When [RuO(O2)(OH)2(H2O)] in water (trigonal bipyramidal, triplet, ligand bound by 1 O; ligand, in any protonation state: peroxide) is calculated with B3LYP-D4/C-PCM with 12 explicit outer waters (remark: a ligand is largely a radical, so the oxidation state is only formal), the ⟨r(Ru–O_lig)⟩ is 2.037 angstrom, the mean Ru–O(oxido) bond length is 1.692 angstrom, the average Ru–O(hydroxide) bond length is 1.868 angstrom, the Ru–water bond distance (avg.) is 2.114 angstrom, the hydrogen-bond number N_HB (donor: solute, acceptor: outer waters) is 4 and the n_HB accepted from outer-shell waters is 2.